[r2SCAN+rVV10] amorphous SiOCN with 11% H (modelled as Si40O40N18C10H14), reaction Si-O + CH3OH → Si-OCH3 + H-O of one molecule with one Si-O bond, at one 1.62 Å bond picked as typical, with the attacked Si bonded to 2 O and 2 N, and the leaving O to 2 Si at an angle of 130° to the bond, at the transition state (remark: the glass is a bond-switching model): imaginary frequency (rest of the glass fixed) = 194 1/cm, interatomic distance from the attacked Si center to the leaving-group O = 2.01 Å, Si–O_mol distance at the attacked Si = 1.78 Å, distance d(O–H) between the molecule's O and the H being transferred = 1.39 Å, O(leaving)–H(transferred) distance = 1.04 Å